First-principles data

1. Hf3Ru2Pt (P4/mmm): PET-OMat-S (machine-learned potential) Hill-averaged shear modulus GH 63.16 GPa, isotropic Young's modulus in the Voigt–Reuss–Hill (VRH) scheme 170.1 GPa, elastic constant C11 291.6 GPa, elastic constant C12 117.5 GPa, elastic constant C13 153.6 GPa, elastic constant C33 234.5 GPa